formula & space group & functional & result \\
\hline
Cr2YBaO8 & C2, No. 5 & r2SCAN+U & electrons per atom (filled shells, O 2p) 4.8; band centre from the valence band top (filled shells, O 2p) -4.30 eV \\
Ba4Sr3Zn & P4/mmm & r2SCAN & electrons per atom (filled shells, Ba 5p) 6.0; band centre from the Fermi level (filled shells, Ba 5p) -14.56 eV; electrons per atom (filled shells, Zn 3d) 10; band centre from the Fermi level (filled shells, Zn 3d) -7.13 eV \\